## chlorine incorporated in place of oxygen in a low-density amorphous InGaZnO4 network (mass density 5.24 g/cm³)
DD-PBE0 results
remark: a learned potential made the glass; not checked against measurements; some of its traps are shallow in r2SCAN, and may ionise in a larger cell
spread (1σ) of the +1/-1 defect transition level over sites: 0.22 eV

## one N atom replacing one O atom in amorphous In-Ga-Zn oxide (In:Ga:Zn atomic ratio 3:2:1)
DD-PBE0 results
remark: a learned potential made the glass; not checked against measurements, and a related check on crystals missed
spread (1σ) of the +1/-1 defect transition level over sites: 0.26 eV
RMS deviation of E(+1/-1) − EV from its site average: 0.26 eV

## interstitial O in amorphous In-Ga-Zn-O with an In:Ga:Zn atomic ratio of 5:1:6
HISS results
remark: a learned potential made the glass; not checked against measurements, and a related check on crystals missed
spread (1σ) of the 0/-2 defect transition level over sites: 0.22 eV
RMS deviation of E(0/-2) − EV from its site average: 0.22 eV

## O-site Cl in amorphous In-Ga mixed oxide ([In]:[Ga] = 1:1)
DD-PBE0 results
remark: a learned potential made the glass; not checked against measurements; some of its traps are shallow in r2SCAN, and may ionise in a larger cell
spread (1σ) of the +1/-1 defect transition level over sites: 0.38 eV